{"compound": "two H trapped at one O vacancy in amorphous In–Zn–O with an In:Zn cation ratio of 1:3", "system": "site average", "method": "HSE06 (relaxed in HSE06)", "remark": "a learned potential made the glass; not checked against measurements; in r2SCAN it would probably ionise first at some sites; a larger cell would probably lower r2SCAN's barrier at some sites", "lowest single-hop barrier (charge 0, from two H on metals to one H on metal and a hydroxyl) [eV]": 1.29}
{"compound": "amorphous indium gallium zinc oxide (In:Ga:Zn = 1:4:1 in atomic ratio) with interstitial hydrogen", "system": "site average", "method": "HISS", "remark": "a learned potential made the glass; not checked against measurements; in r2SCAN it would probably ionise first at some sites; a larger cell would probably lower r2SCAN's barrier at some sites", "lowest single-hop barrier (charge -1, from H on metal to a hydroxyl) [eV]": 1.44}